Computed values

AlB3P4 in #215 / PET-OMAD-S+D3(BJ) (machine-learned potential) / shear modulus (Hill average) 89.37 GPa / Young's modulus (Hill average) 220.3 GPa / elastic constant C11 228.4 GPa / elastic constant C12 91.78 GPa / elastic constant C44 107.0 GPa
NiPtCoFe in #25 / GGA-PBEsol / lowest optical phonon at the zone centre (negative if imaginary) 123.0 cm⁻¹
HfZrN2 in P-6m2, (11-20) surface, 9.4 Å film / GGA-PBEsol / work function 3.9 eV
SnTiBa2O6 in #123 / rigid-ion Morse (force field) / volume 13 Å³ per atom